DFT results

With r2SCAN, we obtain for RhAsS in P213 (at 300 K) a 3rd-order/2nd-order force ratio in percent for thermal displacements with classical statistics of 11, a four-phonon share of heat-carrying phonon scattering in per cent of 2 and a coherence contribution to lattice thermal conductivity in percent of 0.00.